At the BEEF-vdW on rev-vdW-DF2 geometries level, an ordered monolayer of the phosphonic acid C18H39O3P (R-PO(OH)2 → RPO3H* + ½ H2, R = octadecyl) on clean θ-TaN(0001) slab terminated in Ta (grafting density 3.84 molecules/nm², 2 per simulation cell) (remark: not checked against measurements; the uncoated surface has a lower, rebuilt form; a head's P has sunk onto the metal, so it's no plain phosphonate; a packing that reacted further is lower, so the layer may not last; a proton has passed between the heads, so the equation gives their average form) shows an average reaction energy per adsorbate (uncoated surface and gas as reference, negative = favourable) of -3.93 eV.
At the rev-vdW-DF2 level, an ordered monolayer of the thiol C6H5F9S (R-SH → RS* + H*, R = 1H,1H,2H,2H-perfluorohexyl, H* on a surface anion) on clean anatase TiO₂(101) surface (grafting density 2.07 molecules/nm², 2 per simulation cell) (remark: not checked against measurements; protons moved, so the layer isn't quite the equation's product) shows an average reaction energy per adsorbate (uncoated surface and gas as reference, negative = favourable) of -1.25 eV and an area-normalized reaction energy with respect to the uncoated substrate and the vapor (negative values favorable) of -2.6 eV/nm².
According to optB88-vdW on rev-vdW-DF2 geometries, an ordered monolayer of the thiol C12H26S (R-SH → RS* + H*, R = dodecyl, H* on a surface anion) on bare (11̄02) surface of α-Al₂O₃ (grafting density 4.11 molecules/nm², 1 per simulation cell) (remark: not checked against measurements) has an average reaction energy per adsorbate (uncoated surface and gas as reference, negative = favourable) of -2.88 eV.
At the BEEF-vdW on rev-vdW-DF2 geometries level, an ordered monolayer of C6H6O (R-OH → RO* + ½ H2, R = phenyl) on clean Ag(111) (grafting density 3.97 molecules/nm², 2 per simulation cell) (remark: not checked against measurements) shows an average reaction energy per adsorbate (uncoated surface and gas as reference, negative = favourable) of 0.15 eV and a substrate work function before coating of 4.67 eV.
At the r2SCAN+rVV10 on rev-vdW-DF2 geometries level, an ordered monolayer of the amine C10H6F17N (R-NH2 → RNH2*, R = 1H,1H,2H,2H-perfluorodecyl) on adsorbate-free hexagonal-phase La₂O₃(0001) (grafting density 3.74 molecules/nm², 2 per simulation cell) (remark: not checked against measurements) shows an average reaction energy per adsorbate (uncoated surface and gas as reference, negative = favourable) of -1.57 eV.
At the optB88-vdW on rev-vdW-DF2 geometries level, an ordered monolayer of the carboxylic acid C7H6O2 (R-COOH → RCOO* + H*, R = phenyl, H* on a surface anion) on adsorbate-free monoclinic ZrO₂(001) surface (grafting density 2.48 molecules/nm², 2 per simulation cell) (remark: not checked against measurements; the surface may rebuild to a lower form; includes a rearrangement of the surface) shows an average reaction energy per adsorbate (uncoated surface and gas as reference, negative = favourable) of -2.91 eV.
At the r2SCAN+rVV10 on rev-vdW-DF2 geometries level, an ordered monolayer of the phosphonic acid C8H19O3P (R-PO(OH)2 → RPO3H* + H*, R = octyl, H* on a surface anion) on bare tetragonal SrTiO3(001), TiO2-ended (grafting density 2.2 molecules/nm², 2 per simulation cell) (remark: not checked against measurements) shows an average reaction energy per adsorbate (uncoated surface and gas as reference, negative = favourable) of -3.87 eV.
At the BEEF-vdW on rev-vdW-DF2 geometries level, an ordered monolayer of the thiol C11H24OS (R-SH → RS* + ½ H2, R = 11-hydroxyundecyl) on clean Ir(111) (grafting density 5.24 molecules/nm², 1 per simulation cell) (remark: not checked against measurements; a thicker slab probably binds a little more strongly) shows an average reaction energy per adsorbate (uncoated surface and gas as reference, negative = favourable) of -1.82 eV.
At the rev-vdW-DF2 level, an ordered monolayer of the amine C10H6F17N (R-NH2 → RNH2*, R = 1H,1H,2H,2H-perfluorodecyl) on bare NiAl(110) (2.89 molecules per nm², 1 per cell) (remark: not checked against measurements) shows an average reaction energy per adsorbate (uncoated surface and gas as reference, negative = favourable) of -1.58 eV, an area-normalized reaction energy with respect to the uncoated substrate and the vapor (negative values favorable) of -4.6 eV/nm² and a substrate work function before coating of 4.92 eV.
At the optB88-vdW on rev-vdW-DF2 geometries level, an ordered monolayer of the phosphonic acid C7H9O3P (R-PO(OH)2 → RPO3H* + ½ H2, R = benzyl) on clean Au(111) (grafting density 4.58 molecules/nm², 2 per simulation cell) (remark: not checked against measurements; without the herringbone reconstruction) shows an average reaction energy per adsorbate (uncoated surface and gas as reference, negative = favourable) of -1.02 eV.
According to BEEF-vdW on rev-vdW-DF2 geometries, an ordered monolayer of C6H6O (R-OH → RO* + H*, R = phenyl, H* on a surface anion) on bare MgO(100) surface (grafting density 3.79 molecules/nm², 2 per simulation cell) (remark: not checked against measurements; protons moved, so the layer isn't quite the equation's product) has an average reaction energy per adsorbate (uncoated surface and gas as reference, negative = favourable) of -0.81 eV.
At the optB88-vdW on rev-vdW-DF2 geometries level, an ordered monolayer of the carboxylic acid C19H38O2 (R-COOH → RCOO* + H*, R = octadecyl, H* on a surface anion) on adsorbate-free β-phase Ga₂O₃(010) (grafting density 1.46 molecules/nm², 1 per simulation cell) (remark: not checked against measurements; the uncoated surface has a lower, rebuilt form) shows an average reaction energy per adsorbate (uncoated surface and gas as reference, negative = favourable) of -5.10 eV.
At the optB88-vdW on rev-vdW-DF2 geometries level, an ordered monolayer of the thiol C12H26S (R-SH → RS* + H*, R = dodecyl, H* on a surface anion) on bare RuO2(110) (2.55 molecules per nm², 1 per cell) (remark: not checked against measurements; r2SCAN+rVV10's magnetism here may be an artefact; without spin, though the layer may be magnetic) shows an average reaction energy per adsorbate (uncoated surface and gas as reference, negative = favourable) of -3.68 eV.
At the rev-vdW-DF2 level, an ordered monolayer of the alcohol C18H38O (R-OH → RO* + ½ H2, R = octadecyl) on clean Co(0001) (grafting density 5.44 molecules/nm², 2 per simulation cell) (remark: not checked against measurements) shows an average reaction energy per adsorbate (uncoated surface and gas as reference, negative = favourable) of -2.10 eV, an area-normalized reaction energy with respect to the uncoated substrate and the vapor (negative values favorable) of -11.4 eV/nm² and a substrate work function before coating of 5.23 eV.
According to r2SCAN+rVV10 on rev-vdW-DF2 geometries, an ordered monolayer of the alcohol C4H10O (R-OH → RO* + H*, R = butyl, H* on a surface anion) on bare rutile GeO₂(110) (grafting density 3.74 molecules/nm², 2 per simulation cell) (remark: not checked against measurements; sensitive to the slab's thickness; protons moved, so the layer isn't quite the equation's product) has an average reaction energy per adsorbate (uncoated surface and gas as reference, negative = favourable) of -1.93 eV.
At the BEEF-vdW on rev-vdW-DF2 geometries level, an ordered monolayer of the amine C12H27N (R-NH2 → RNH2*, R = dodecyl) on clean Rh(111) (grafting density 4.02 molecules/nm², 1 per simulation cell) (remark: not checked against measurements) shows an average reaction energy per adsorbate (uncoated surface and gas as reference, negative = favourable) of -1.40 eV and a substrate work function before coating of 5.36 eV.